| Formula | Space group | Case | Method | Remark | Result |
|---|---|---|---|---|---|
| ferroelectric orthorhombic hafnium oxide | - | Mg–F defect pair (Mg_Hf–F_O) | r²SCAN | the host may rearrange around F_O–Mg_Hf(+1) | (+/-) level relative to the valence band maximum 0.16 eV |
| MgHgZn₂Se₄ (magnesium mercury zinc selenide) | I4̄2m | Mg-site Al (Al_Mg) | HSE06 | - | (+/0) level relative to the valence band maximum 1.96 eV; (+/0) level's depth below the conduction band minimum 0.02 eV |
| orthorhombic yttrium orthoferrite (100) surface | Pnma | terminated by 2 O over Y | r2SCAN+U | - | surface energy σ 1.37 J/m2 |
| Cs₅Nb₂S₄Cl₉ | Immm | Cl monovacancy (V_Cl), site 8l at 0 0.25 0.13, in the growth that favours it most | r2SCAN+rVV10 with HSE06 band edges | - | formation energy for E_F in the middle of the band gap 1.46 eV |
| Bi₂GeSe₄ | R3̄m | Bi monovacancy (V_Bi), in the growth that favours it most | r2SCAN+rVV10 with HSE06 band edges | further charges may be stable | energy of formation for net charge +3 with the electron chemical potential at the VBM 1.43 eV; energy of formation for net charge +2 with the electron chemical potential at the VBM 1.67 eV; energy of formation for net charge +1 with the electron chemical potential at the VBM 1.64 eV; energy of formation for net charge -3 with the electron chemical potential at the VBM 1.77 eV |
| In7GeIrO8 | F-43m | O vacancy, site 16e at 0.6 0.6 0.6, in the growth that favours it most | r2SCAN with HSE06 band edges | - | formation energy for E_F in the middle of the band gap -0.34 eV |
| Zr6NiAs2 | P-62m | (11-20) surface, ending in 2 Zr over NiAs2 | r²SCAN | - | work function Φ 3.12 eV |
| intermetallic Ca₂Pt₄Ga₃Al (100) surface | P4̄m2 | terminated by CaPt₂GaAl over CaPt₂Ga₂ and, on the other side, terminated by CaPt₂Ga₂ over CaPt₂GaAl | r²SCAN | - | average surface energy 1.24 J/m2; mean surface stress (f_xx + f_yy)/2 (tension positive) 1.2 N/m |
| zinc-blende indium phosphide | F4̄3m | Se–Cd defect pair (Se_P–Cd_In) | r²SCAN | - | minimum computed energy of the pair at 4.9 Å relative to the pair at its shortest separation (total charge 0) 0.25 eV |
| Ca2SiS4 | Pnma | Si on S's site, site 8d at 0.17 0.54 0.27 | r2SCAN with HSE06 band edges | further charges may be stable | number of unpaired electrons per defect of charge +4 0.00; number of unpaired electrons per defect of charge +2 0.00; number of unpaired electrons per defect of charge +1 1; number of unpaired electrons per defect of charge 0 2; number of unpaired electrons per defect of charge -1 1; number of unpaired electrons per defect of charge -2 0.00 |
| Pb2Ti3O8 | C2/m | (110) surface, ending in O over O and Pb | r2SCAN+rVV10 | - | surface energy σ 0.78 J/m2 |
| high-temperature germanium diselenide | - | Se monovacancy (V_Se), site 4e at 0.17 0.02 0.19 | HSE06 | further charges may be stable | 300 K emission peak width (FWHM) for capture of a VBM hole by the -1 charge state 0.44 eV |